Computed values

NiPtAl (Pnma) by r²SCAN -> average distance from Pt to its 12 nearest neighbors 2.672 angstrom
orthorhombic W2PdPt5 (C222) by r²SCAN -> average distance from Pt to its 12 nearest neighbors 2.780 angstrom
triclinic Co4Pd5PtNi2 (P1) by GGA-PBEsol -> average distance from Pt to its 12 nearest neighbors 2.647 angstrom
monoclinic MnPt2Pd6 (C2/m) by r²SCAN (remark: not the ground state) -> average distance from Pt to its 12 nearest neighbors 2.763 angstrom
triclinic Co4Pd3Pt3Ni2 (P1) by GGA-PBEsol -> average distance from Pt to its 12 nearest neighbors 2.650 angstrom
monoclinic Co4Pt5Cu (Cm) by GGA-PBEsol -> average distance from Pt to its 12 nearest neighbors 2.713 angstrom
monoclinic FePd2Pt2 (Cm) by r²SCAN -> average distance from Pt to its 12 nearest neighbors 2.748 angstrom, average distance from Pd to its 12 nearest neighbors 2.752 angstrom
FePd4Pt4 (C2/m) by GGA-PBEsol -> average distance from Pt to its 12 nearest neighbors 2.746 angstrom
NiPt (P2/m) by r²SCAN -> average distance from Pt to its 12 nearest neighbors 2.676 angstrom
monoclinic Ni3Co2Pt (Pm) by r²SCAN -> average distance from Pt to its 12 nearest neighbors 2.579 angstrom, average distance from Co to its 12 nearest neighbors 2.533 angstrom
Ca2PtRhSi2 (P21/m) by r²SCAN -> average distance from Pt to its 12 nearest neighbors 2.833 angstrom
monoclinic Ni3PtPd3Al (C2/c) by r²SCAN -> average distance from Pt to its 12 nearest neighbors 2.661 angstrom, average distance from Ni to its 12 nearest neighbors 2.656 angstrom
Pt2Ni3 (Pm) by r²SCAN -> average distance from Pt to its 12 nearest neighbors 2.667 angstrom
orthorhombic W2CoPt5 (Amm2) by r²SCAN -> average distance from Pt to its 12 nearest neighbors 2.760 angstrom
orthorhombic Pd3Pt3NiSn (Amm2) by r²SCAN -> average distance from Pt to its 12 nearest neighbors 2.777 angstrom
monoclinic Ir16NiPt (C2/m) by r²SCAN -> average distance from Pt to its 12 nearest neighbors 2.739 angstrom, average distance from Ni to its 12 nearest neighbors 2.709 angstrom
FeNi2Pt4 (Immm) by GGA-PBEsol -> average distance from Pt to its 12 nearest neighbors 2.667 angstrom
monoclinic Sc2Pt4Zn3 (C2/m) by r²SCAN -> average distance from Pt to its 12 nearest neighbors 2.812 angstrom
orthorhombic FeNiPt5 (Imm2) by GGA-PBEsol -> average distance from Pt to its 12 nearest neighbors 2.713 angstrom
orthorhombic Pd5Pt3Si (Imm2) by r²SCAN -> average distance from Pt to its 12 nearest neighbors 2.751 angstrom
monoclinic Zr4PdPt3Ge4 (Pm) by r²SCAN -> average distance from Pt to its 12 nearest neighbors 2.884 angstrom, average distance from Pd to its 12 nearest neighbors 2.886 angstrom
orthorhombic MgScPd5Pt (I212121) by r²SCAN -> average distance from Pt to its 12 nearest neighbors 2.793 angstrom
monoclinic FePtNi2 (Pm) by r²SCAN -> average distance from Pt to its 12 nearest neighbors 2.588 angstrom
orthorhombic RuNiPt4 (Amm2) by r²SCAN -> average distance from Pt to its 12 nearest neighbors 2.744 angstrom